Within HSE06, the Li-vacancy pair (Li(i)–V(Si)) in Si (charge +1, spin 1, about C3v symmetry, nucleus: Si with 4 Si at 2.35 to 2.36 Å, 3.69 Å from the atom with the most spin, mean of 6 alike) is found to have a ∫(ρ↑ − ρ↓) dV over the atom's Voronoi cell of 0.033 electrons, a Ns↑ − Ns↓ in the atom's PAW sphere of 0.002 electrons, a net p-electron spin within the atom's projector augmented-wave sphere of 0.013 electrons and a d-projected spin magnetization within the atom's PAW sphere of 0.001 electrons.
The vacancy-La pair (V(O)–La(Zr)) in monoclinic O2Zr (space group P21/c) (charge -2, spin 1/2, on the O site with 3 Zr at a mean 2.09 Å, about C1 symmetry, nucleus: Zr with 7 O at 2.11 to 2.26 Å, 3.27 Å from the atom with the most spin) was studied in HSE06, where its ∫(ρ↑ − ρ↓) dV over the atom's Voronoi cell equals 0.152 electrons, its Ns↑ − Ns↓ in the atom's PAW sphere equals 0.012 electrons, its net p-electron spin within the atom's projector augmented-wave sphere equals 0.001 electrons, its d-projected spin magnetization within the atom's PAW sphere equals 0.102 electrons and its f-orbital spin population in the atom's PAW sphere equals 0.001 electrons.